Relaxed structures from a DFT study of Ga on P's site at the P core of the 90° Shockley partial in InP (F-43m)

They can include metastable forms and reference structures, such as a clean host or a free molecule. Learned potentials proposed many of the starting structures, and made any amorphous part.

The defect in the dipole's cell (GaIn288P287), relaxed in r2SCAN:
576
Lattice="20.4103 -20.5032 0.021 22.9027 20.5032 -0.0398 0 0 16.707" pbc="T T T"
P 11.419 -10.686 0.023
P 21.127 -7.262 0.001
In 30.656 -6.474 0.011
In 8.954 -6.373 0.017
In 23.534 -6.399 -0.002
P 30.647 -3.896 -0.003
P 37.709 -3.911 -0.004
P 8.855 -3.817 0.016
P 23.679 -3.838 -0.006
In 3.975 -2.981 0.008
In 18.918 -2.982 -0.005
In 1.131 0.427 0.006
In 8.194 0.406 0.034
P 36.894 2.943 -0.012
P 22.07 2.992 -0.012
In 17.376 3.914 -0.006
In 24.489 3.864 -0.012
P 31.893 6.328 0.033
P 24.601 6.419 -0.007
P 17.441 6.459 0.002
In 34.314 7.229 -0.004
In 19.834 7.29 -0.007
In 27.025 7.258 0.001
P 12.648 9.81 -0.018
P 19.844 9.841 -0.002
P 27.057 9.82 -0.006
In 15.037 10.656 0.027
In 22.242 10.697 -0.011
In 29.479 10.673 0.008
P 29.445 13.237 -0.014
P 22.189 13.254 -0.017
In 17.398 14.044 -0.009
In 24.596 14.105 -0.022
In 33.052 -3.296 0.131
P 3.552 -0.442 0.069
In 31.896 3.741 0.091
P 14.999 13.218 0.075
In 14.542 0.602 0.196
Ga 34.091 -0.489 1.224
In 12.055 0.601 1.465
P 12.751 -3.723 1.928
P 36.325 -0.51 1.886
In 12.671 -6.302 2.03
In 25.373 0.443 1.99
In 40.879 0.453 2.049
P 11.428 3.047 2.013
In 6.763 3.901 2.031
In 13.788 3.951 2.045
In 9.073 7.295 2.028
P 17.631 -17.504 2.095
In 20.042 -16.649 2.098
P 19.916 -14.094 2.094
P 27.092 -14.052 2.065
In 15.03 -13.277 2.101
In 22.321 -13.243 2.092
P 15.034 -10.695 2.094
P 22.28 -10.686 2.088
P 29.459 -10.661 2.073
In 31.868 -9.865 2.083
In 10.218 -9.776 2.115
In 17.459 -9.826 2.095
In 24.678 -9.826 2.088
P 17.509 -7.259 2.099
P 24.702 -7.271 2.086
P 31.853 -7.312 2.085
P 10.232 -7.188 2.102
In 19.933 -6.404 2.091
In 27.098 -6.429 2.089
P 27.186 -3.873 2.08
P 5.231 -3.821 2.107
P 20.084 -3.842 2.095
In 22.506 -2.966 2.077
In 29.564 -3.021 2.123
In 36.597 -3.037 2.096
In 7.653 -2.917 2.142
In 15.274 -2.926 2.057
P 29.964 -0.498 2.063
P 15.902 -0.439 2.114
P 22.932 -0.427 2.056
In 4.8 0.432 2.133
In 18.271 0.433 2.104
P 4.401 2.979 2.072
P 18.505 2.991 2.08
P 25.71 2.988 2.063
In 35.55 3.678 2.089
In 28.171 3.809 2.073
In 20.899 3.858 2.082
P 35.515 6.288 2.071
P 21.006 6.416 2.082
P 28.249 6.378 2.081
P 13.842 6.488 2.077
In 30.689 7.213 2.125
In 16.243 7.283 2.088
In 23.408 7.28 2.083
P 16.243 9.834 2.105
P 23.44 9.84 2.079
P 30.712 9.799 2.093
In 18.64 10.674 2.087
In 25.853 10.695 2.08
P 18.59 13.227 2.086
P 25.818 13.256 2.071
In 20.98 14.094 2.073
In 28.235 14.121 2.076
P 20.847 16.648 2.059
In 23.238 17.513 2.052
P 22.87 20.059 2.052
In 34.213 -6.406 2.176
P 33.059 2.752 2.189
P 34.155 -3.782 2.333
P 7.251 -0.377 2.254
In 32.279 0.232 2.853
P 12.321 -0.419 3.852
In 11.644 -2.885 4.087
P 26.385 -0.445 4.148
P 39.682 -0.424 4.121
In 28.759 0.431 4.091
In 37.246 0.46 4.086
P 14.924 2.98 4.117
P 7.881 3.109 4.142
In 10.27 3.947 4.111
In 39.312 3.855 4.143
P 10.261 6.492 4.118
P 24.448 16.647 4.144
In 19.663 17.533 4.146
P 21.236 -17.518 4.186
In 23.636 -16.66 4.185
P 16.288 -14.093 4.185
P 23.511 -14.106 4.18
In 25.905 -13.251 4.171
In 18.707 -13.241 4.181
P 11.422 -10.695 4.193
P 18.676 -10.683 4.179
P 25.854 -10.698 4.173
In 28.249 -9.87 4.166
In 13.832 -9.774 4.172
In 21.087 -9.83 4.177
P 21.127 -7.272 4.175
P 28.242 -7.327 4.173
P 13.857 -7.189 4.151
In 30.65 -6.579 4.186
In 16.304 -6.365 4.182
In 23.528 -6.405 4.173
In 9.034 -6.245 4.193
P 30.62 -4.054 4.172
P 37.715 -3.886 4.202
P 16.422 -3.801 4.189
P 23.657 -3.85 4.169
P 9.069 -3.638 4.199
In 3.95 -2.992 4.186
In 18.886 -2.961 4.176
In 26.056 -2.99 4.168
P 3.558 -0.448 4.176
P 19.35 -0.429 4.233
In 1.157 0.435 4.158
In 14.715 0.405 4.191
In 21.779 0.44 4.175
P 29.363 2.934 4.189
P 22.086 2.99 4.164
P 36.881 2.987 4.173
In 17.31 3.842 4.159
In 24.505 3.855 4.154
P 31.895 6.298 4.224
P 17.407 6.404 4.173
P 24.619 6.417 4.162
In 34.316 7.218 4.158
In 12.656 7.305 4.162
In 19.805 7.256 4.168
In 27.04 7.274 4.162
P 12.641 9.85 4.166
P 19.83 9.813 4.17
P 27.084 9.843 4.162
In 15.037 10.672 4.181
In 22.227 10.679 4.167
In 29.509 10.719 4.17
P 15.008 13.231 4.214
P 22.18 13.237 4.16
P 29.514 13.302 4.157
In 17.403 14.065 4.177
In 24.584 14.092 4.157
In 31.888 3.7 4.283
In 8.37 0.59 4.382
In 32.881 -3.055 4.496
P 32.136 -0.63 5.306
In 10.854 0.593 5.652
P 30.047 -0.641 6.039
P 36.127 -0.485 6.15
In 40.897 0.446 6.195
P 11.437 3.044 6.174
In 20.889 3.845 6.247
In 13.825 3.868 6.219
In 28.135 3.852 6.247
P 13.837 6.427 6.231
In 9.068 7.279 6.219
In 23.406 7.267 6.248
In 25.85 10.678 6.249
P 25.809 13.237 6.242
In 20.98 14.094 6.247
In 28.225 14.097 6.239
P 20.851 16.65 6.234
In 23.241 17.52 6.235
P 22.907 20.073 6.219
P 17.619 -17.511 6.277
In 20.034 -16.655 6.276
P 19.909 -14.099 6.273
P 27.086 -14.064 6.274
In 22.317 -13.25 6.27
In 15.077 -13.22 6.273
P 15.052 -10.654 6.259
P 22.274 -10.692 6.267
P 29.449 -10.676 6.258
In 31.851 -9.869 6.284
In 10.22 -9.778 6.279
In 17.477 -9.813 6.265
In 24.671 -9.834 6.259
P 17.521 -7.254 6.257
P 24.691 -7.281 6.262
P 31.843 -7.328 6.291
P 10.232 -7.19 6.277
In 27.091 -6.462 6.266
In 34.23 -6.506 6.347
In 19.942 -6.402 6.262
In 12.669 -6.304 6.263
P 5.211 -3.852 6.263
P 27.151 -3.912 6.266
P 20.086 -3.846 6.256
P 12.739 -3.719 6.268
In 29.537 -3.146 6.259
In 22.505 -2.975 6.261
In 36.519 -3.025 6.273
In 7.62 -2.925 6.264
In 15.241 -2.909 6.299
P 7.005 -0.436 6.314
P 22.92 -0.437 6.269
In 4.638 0.423 6.3
In 18.111 0.44 6.306
In 25.317 0.466 6.263
P 4.388 2.982 6.26
P 18.482 2.986 6.252
P 25.69 3.004 6.255
In 6.761 3.888 6.258
In 35.662 3.853 6.289
P 21 6.406 6.254
P 28.236 6.41 6.26
P 35.562 6.409 6.259
In 30.677 7.236 6.287
In 16.225 7.274 6.254
P 16.231 9.831 6.266
P 23.437 9.827 6.252
P 30.708 9.815 6.261
In 18.635 10.659 6.256
P 18.594 13.21 6.255
P 34.196 -3.962 6.441
P 15.653 -0.372 6.415
P 33.238 2.948 6.425
In 33.853 0.487 6.861
P 10.584 -0.436 8.025
In 29.056 0.44 8.238
In 37.368 0.399 8.188
In 25.898 -13.201 8.347
P 25.871 -10.652 8.349
In 28.275 -9.821 8.344
P 13.889 -7.232 8.329
P 37.699 -3.921 8.347
P 16.473 -3.84 8.346
In 26.071 -2.961 8.348
In 11.272 -2.906 8.259
P 19.346 -0.446 8.347
P 26.587 -0.432 8.281
P 39.761 -0.45 8.292
In 21.745 0.448 8.337
P 7.938 2.981 8.322
P 22.069 2.995 8.343
P 29.383 2.975 8.321
P 15.002 3.115 8.332
In 10.296 3.895 8.274
In 17.374 3.917 8.342
In 24.488 3.867 8.342
In 39.304 3.854 8.335
P 10.257 6.444 8.299
P 24.601 6.422 8.346
P 17.437 6.463 8.343
In 12.657 7.252 8.321
In 19.833 7.289 8.343
P 12.649 9.796 8.331
P 19.841 9.84 8.348
P 27.058 9.822 8.345
In 22.241 10.693 8.34
P 22.19 13.249 8.336
P 29.447 13.233 8.336
In 17.395 14.035 8.34
In 24.597 14.1 8.332
P 24.47 16.656 8.32
In 19.65 17.499 8.323
P 21.231 -17.521 8.366
In 23.626 -16.657 8.366
P 16.283 -14.091 8.366
P 23.515 -14.097 8.359
In 18.703 -13.238 8.363
P 11.417 -10.673 8.378
P 18.672 -10.676 8.359
In 13.841 -9.802 8.354
In 21.086 -9.823 8.356
P 21.126 -7.263 8.356
P 28.299 -7.266 8.351
In 8.955 -6.373 8.369
In 16.327 -6.394 8.351
In 23.533 -6.4 8.353
In 30.698 -6.433 8.371
P 30.783 -3.868 8.357
P 8.857 -3.817 8.368
P 23.669 -3.839 8.352
In 3.979 -2.984 8.363
In 18.913 -2.98 8.351
P 3.565 -0.444 8.43
In 1.149 0.43 8.376
In 8.196 0.404 8.386
P 36.89 2.934 8.358
P 31.885 6.353 8.388
In 34.31 7.247 8.35
In 27.024 7.263 8.352
In 15.04 10.638 8.369
In 29.482 10.668 8.354
P 15.005 13.188 8.415
In 14.543 0.602 8.547
In 31.865 3.776 8.458
In 33.188 -3.072 8.604
P 33.947 -0.615 9.269
In 12.056 0.598 9.817
P 36.014 -0.626 10.119
P 12.75 -3.72 10.283
P 19.915 -14.094 10.449
P 27.085 -14.06 10.419
In 22.321 -13.241 10.445
P 15.033 -10.69 10.448
P 22.282 -10.684 10.441
P 29.447 -10.681 10.427
In 31.857 -9.905 10.434
In 17.459 -9.825 10.449
In 24.68 -9.822 10.44
P 31.842 -7.367 10.437
P 24.712 -7.267 10.437
In 19.932 -6.403 10.445
In 27.11 -6.423 10.432
In 12.67 -6.299 10.385
P 27.213 -3.864 10.424
In 22.498 -2.964 10.433
In 29.607 -3.038 10.431
In 15.272 -2.924 10.413
P 30.034 -0.499 10.369
P 22.92 -0.424 10.42
In 40.864 0.447 10.402
In 25.354 0.451 10.362
P 4.401 2.975 10.427
P 11.427 3.042 10.366
P 18.502 2.996 10.432
P 25.703 2.995 10.42
In 35.55 3.713 10.44
In 28.16 3.827 10.433
In 6.762 3.896 10.385
In 13.788 3.947 10.398
In 20.896 3.861 10.436
P 35.509 6.311 10.426
P 21.004 6.418 10.435
P 28.242 6.392 10.438
P 13.842 6.482 10.43
In 9.067 7.279 10.381
In 16.245 7.271 10.438
In 23.407 7.281 10.436
P 23.439 9.839 10.433
P 30.709 9.81 10.449
In 18.638 10.668 10.439
In 25.853 10.693 10.434
P 18.588 13.221 10.438
P 25.819 13.254 10.424
In 20.978 14.087 10.425
In 28.238 14.117 10.428
P 20.848 16.642 10.41
In 23.237 17.51 10.404
P 22.859 20.056 10.404
P 17.635 -17.508 10.451
In 20.044 -16.647 10.453
In 15.03 -13.269 10.455
In 10.217 -9.769 10.472
P 17.508 -7.258 10.453
P 10.232 -7.183 10.457
P 5.236 -3.826 10.461
P 20.079 -3.842 10.45
In 36.521 -3.137 10.453
In 7.656 -2.919 10.495
P 15.9 -0.437 10.47
In 4.812 0.43 10.489
In 18.268 0.437 10.462
In 30.68 7.227 10.486
P 16.245 9.819 10.453
In 34.22 -6.539 10.55
P 7.26 -0.379 10.608
P 33.032 2.887 10.597
P 34.167 -4.003 10.721
In 32.342 0.425 10.988
P 12.319 -0.419 12.207
In 11.644 -2.885 12.443
P 39.588 -0.437 12.42
In 28.82 0.427 12.402
In 37.102 0.419 12.368
P 21.239 -17.52 12.537
In 23.638 -16.661 12.538
P 16.277 -14.108 12.536
P 23.509 -14.107 12.533
In 25.903 -13.254 12.525
In 18.697 -13.249 12.535
P 11.421 -10.69 12.55
P 18.672 -10.689 12.531
P 25.849 -10.701 12.526
In 28.244 -9.877 12.518
In 13.832 -9.773 12.528
In 21.085 -9.832 12.529
P 21.128 -7.273 12.526
P 28.237 -7.335 12.521
P 13.857 -7.188 12.506
In 30.648 -6.605 12.526
In 16.304 -6.365 12.537
In 23.53 -6.403 12.521
In 9.034 -6.244 12.549
P 30.626 -4.084 12.497
P 16.421 -3.8 12.544
P 23.665 -3.847 12.515
In 3.952 -2.995 12.537
In 18.884 -2.959 12.533
In 26.064 -2.982 12.503
P 3.562 -0.451 12.526
P 26.433 -0.439 12.488
In 1.164 0.434 12.499
In 14.713 0.406 12.547
In 21.774 0.443 12.538
P 29.355 2.943 12.539
P 14.923 2.98 12.473
P 22.082 2.993 12.519
P 36.856 2.962 12.508
P 7.88 3.104 12.496
In 17.309 3.843 12.515
In 39.293 3.836 12.489
In 10.269 3.939 12.466
In 24.501 3.859 12.512
P 17.405 6.404 12.53
P 24.616 6.421 12.519
P 10.259 6.482 12.471
In 34.31 7.224 12.523
In 12.654 7.29 12.519
In 19.803 7.257 12.523
In 27.037 7.278 12.524
P 12.641 9.832 12.522
P 19.827 9.814 12.526
P 27.083 9.846 12.519
In 22.226 10.678 12.521
In 29.507 10.723 12.529
P 22.18 13.235 12.513
P 29.514 13.305 12.513
In 17.402 14.05 12.535
In 24.585 14.09 12.509
P 24.45 16.644 12.494
In 19.651 17.529 12.485
P 37.711 -3.901 12.554
P 9.07 -3.637 12.555
P 19.347 -0.427 12.59
P 31.882 6.331 12.596
In 15.051 10.614 12.552
P 15.032 13.156 12.588
In 8.372 0.588 12.739
In 31.859 3.747 12.703
In 32.902 -3.109 12.767
P 32.25 -0.64 13.44
In 10.854 0.592 14.01
P 30.18 -0.638 14.3
In 29.539 -3.119 14.538
P 36.142 -0.492 14.515
In 40.872 0.44 14.489
P 11.437 3.043 14.531
P 22.892 20.072 14.542
P 17.613 -17.516 14.616
In 20.03 -16.659 14.622
P 19.906 -14.102 14.625
P 27.085 -14.066 14.627
In 22.314 -13.252 14.622
In 15.062 -13.239 14.624
P 15.047 -10.669 14.611
P 22.272 -10.693 14.62
P 29.447 -10.679 14.61
In 31.85 -9.877 14.634
In 10.22 -9.778 14.638
In 17.472 -9.82 14.618
In 24.669 -9.832 14.61
P 17.521 -7.259 14.61
P 24.691 -7.278 14.612
P 31.836 -7.331 14.644
P 10.232 -7.19 14.634
In 27.089 -6.451 14.605
In 19.943 -6.404 14.614
In 12.669 -6.304 14.618
P 5.21 -3.851 14.618
P 27.156 -3.898 14.603
P 20.092 -3.847 14.607
P 12.739 -3.719 14.623
In 22.513 -2.974 14.609
In 36.546 -3.01 14.629
In 7.619 -2.925 14.62
P 22.944 -0.437 14.617
In 25.351 0.458 14.606
P 4.388 2.98 14.613
P 18.48 2.987 14.608
P 25.688 3.002 14.609
In 20.887 3.846 14.603
In 28.13 3.846 14.603
In 35.613 3.798 14.636
In 6.761 3.886 14.611
In 13.824 3.867 14.576
P 13.837 6.426 14.591
P 20.999 6.407 14.61
P 28.237 6.406 14.618
P 35.55 6.37 14.608
In 9.068 7.276 14.571
In 16.229 7.262 14.622
In 23.404 7.268 14.606
P 16.238 9.816 14.648
P 23.436 9.828 14.607
P 30.705 9.825 14.624
In 18.636 10.657 14.615
In 25.849 10.679 14.607
P 18.596 13.21 14.616
P 25.808 13.238 14.597
In 20.981 14.096 14.599
In 28.224 14.098 14.595
P 20.849 16.653 14.575
In 23.239 17.521 14.579
In 34.236 -6.545 14.686
P 34.214 -3.982 14.74
In 15.241 -2.909 14.655
P 7.003 -0.436 14.669
In 4.636 0.422 14.652
In 18.109 0.44 14.663
In 30.672 7.25 14.66
P 15.651 -0.371 14.771
P 33.214 2.837 14.776
In 33.788 0.296 15.275
P 10.581 -0.436 16.383
In 37.441 0.427 16.514
In 11.271 -2.906 16.615
P 26.638 -0.435 16.617
P 39.82 -0.442 16.618
In 29.133 0.431 16.561
In 10.297 3.9 16.629
P 21.224 -17.523 16.714
In 23.621 -16.661 16.717
P 16.286 -14.089 16.716
P 23.512 -14.101 16.711
In 18.705 -13.236 16.716
In 25.894 -13.207 16.699
P 18.672 -10.676 16.712
P 25.862 -10.659 16.701
In 13.841 -9.808 16.706
In 21.086 -9.822 16.709
In 28.264 -9.835 16.696
P 28.262 -7.281 16.703
P 13.89 -7.237 16.682
In 16.328 -6.397 16.703
P 16.476 -3.842 16.698
In 26.082 -2.957 16.694
P 19.354 -0.448 16.696
In 21.756 0.445 16.682
P 7.939 2.983 16.677
P 29.4 2.968 16.665
P 15.003 3.116 16.688
In 39.303 3.858 16.68
P 10.258 6.45 16.654
In 12.657 7.262 16.677
P 24.465 16.66 16.67
In 19.664 17.508 16.669
